Calculated properties

LiNi2P2 (I4/mmm) / r2SCAN+rVV10 / DOS within ~0.2 eV of EF 0.493 states/eV per atom
LiSrAs (P-6m2) / RPA@r2SCAN / formation enthalpy -1.09 eV per atom
TiPt5P (P4/mmm), [110], [001] shear strain component = +1.5% / r2SCAN / mean NN distance 2.534 Å / shortest bond length from Pt to its first coordination sphere 2.438 Å / maximum distance from Pt to its first-shell neighbors 2.800 Å
InAlNSb (R3m) / r2SCAN+SOC (remark: doubtful: it includes the strain energy of another functional's geometry) / formation enthalpy -0.05 eV per atom
Ca2TaN3 (C2/c) / PBEsol / theoretical lowest direct band-gap energy E_dir 1.658 eV
Sc4In2CN (P-3m1) / HSE06 / theoretical band gap Eg 0.00 eV
In4BAs4Sb (R3m) / PET-MAD-S 1.6 (machine-learned potential) (remark: without LO-TO splitting) / highest phonon wavenumber at q = 0 (without LO–TO splitting) 595 cm^-1
Ta2Mo3N5 (P-6m2) / PET-OMat-S (machine-learned potential) / B0 352 GPa